First-principles data

* hexagonal Ga₂Pd₄HfSc (space group P6̄m2, hexagonal), neutral gallium monovacancy, 32-atom cell, from the pure elements: DFT-LDA (remark: doubtful: it includes the strain energy of another functional's geometry) formation energy 2.68 eV
* orthorhombic InCu₁₀La (space group Pmmm, orthorhombic), neutral copper monovacancy (site 2 of 5), 24-atom cell, from the pure elements: SCAN+rVV10 (remark: doubtful: it includes the strain energy of another functional's geometry) formation energy 1.38 eV
* Mg3Au12In (space group P4/mmm), neutral Au-on-Mg antisite (site 1 of 2), 32-atom cell, from the pure elements: DFT (PBEsol) formation energy 1.58 eV
* YIrZn4 (space group F-43m), neutral Ir-on-Y antisite, 24-atom cell, from the pure elements: HSE06 hybrid DFT (remark: doubtful: it includes the strain energy of another functional's geometry) formation energy 3.68 eV
* triclinic In₇Rh₄Y₃ (space group P1̄, triclinic), neutral rhodium monovacancy (9-fold site), 28-atom cell, from the pure elements: HSE06 hybrid DFT (remark: doubtful: it includes the strain energy of another functional's geometry) formation energy 1.22 eV
* rhombohedral MnIn₄CuSe₈ (space group R3m, rhombohedral), neutral indium self-interstitial, 28-atom cell, from the pure elements: DFT (PBEsol) formation energy -0.01 eV
* trigonal NiPtCo₂Fe₂ (space group P3m1, trigonal), neutral cobalt-on-platinum antisite defect, 36-atom cell, from the pure elements: r2SCAN meta-GGA formation energy 0.46 eV
* tetragonal GaAuPt₆ (space group P4/mmm, tetragonal), neutral gallium monovacancy, 32-atom cell, from the pure elements: HSE06 hybrid DFT (remark: doubtful: it includes the strain energy of another functional's geometry) formation energy 2.91 eV
* tetragonal Au₂RhSc₃ (space group P4/mmm, tetragonal), neutral rhodium monovacancy, 24-atom cell, from the pure elements: r2SCAN meta-GGA formation energy 2.58 eV
* rhombohedral ZrV₂MnO₆ (space group R3, rhombohedral), neutral zirconium-on-manganese antisite defect, 40-atom cell, from the pure elements: r2SCAN meta-GGA formation energy -3.23 eV
* monoclinic PtSeTe (space group C2/m, monoclinic), neutral platinum monovacancy (next to 3 Se and 3 Te), 36-atom cell, from the pure elements: HSE06+D3(BJ) (remark: doubtful: it includes the strain energy of another functional's geometry) formation energy 2.52 eV
* LaAsS (space group Pnma), neutral As-on-S antisite, 48-atom cell, from the pure elements: MACE-MPA-0+D3(BJ) (machine-learned potential) formation energy 2.55 eV
* orthorhombic GaHf₃N (space group Cmcm, orthorhombic), neutral hafnium self-interstitial, 30-atom cell, from the pure elements: r²SCAN+SOC (remark: doubtful: it includes the strain energy of another functional's geometry) formation energy 6.58 eV
* Sr3Ti2AlO9 (space group P-3m1), neutral Ti vacancy, 45-atom cell, from the pure elements: WC (remark: doubtful: it includes the strain energy of another functional's geometry) formation energy 16.11 eV
* orthorhombic BiPd₃ (space group Pmma, orthorhombic), neutral bismuth monovacancy (site 1 of 2), 32-atom cell, Bi-rich: r2SCAN meta-GGA formation energy 2.44 eV
* Sr2Au4InSi3 (space group P-4m2), neutral Si vacancy (4-fold site), 30-atom cell, from the pure elements: optPBE-vdW (remark: doubtful: it includes the strain energy of another functional's geometry) formation energy 0.12 eV
* Pd3Pb2Te2 (space group Pmmn), neutral B interstitial, 28-atom cell, from the pure elements: vdW-DF2 (remark: doubtful: it includes the strain energy of another functional's geometry) formation energy 2.36 eV
* Ga4PAs2Sb (space group P-42m), neutral O interstitial, 32-atom cell, from the pure elements: optB88-vdW (remark: doubtful: it includes the strain energy of another functional's geometry) formation energy -1.80 eV
* trigonal Zn₂SeTe (space group P3m1, trigonal), neutral tellurium-on-selenium antisite defect, 36-atom cell, from the pure elements: r²SCAN+D4+SOC (remark: doubtful: it includes the strain energy of another functional's geometry) formation energy 0.41 eV
* monoclinic Pt₄Sr₂Si₃ (space group C2, monoclinic), neutral silicon-on-platinum antisite defect (3-fold site), 36-atom cell, from the pure elements: r2SCAN meta-GGA formation energy 1.40 eV
* monoclinic ZnLaF₅ (space group C2/c, monoclinic), neutral zinc self-interstitial, 28-atom cell, from the pure elements: SevenNet-0 (machine-learned potential) formation energy 2.18 eV
* tetragonal HgTl₂SiSe₄ (space group I4̄2m, tetragonal), neutral hydrogen interstitial, 32-atom cell, from the pure elements: DFT (PBEsol) formation energy 1.01 eV
* tetragonal PtRh₂Nb (space group P4/mmm, tetragonal), neutral platinum monovacancy, 32-atom cell, from the pure elements: r²SCAN+D3(BJ) formation energy 3.16 eV
* Y8GaTe4S3 (space group R-3m), neutral Y vacancy (3-fold site), 32-atom cell, from the pure elements: r²SCAN+SOC (remark: doubtful: it includes the strain energy of another functional's geometry) formation energy 1.32 eV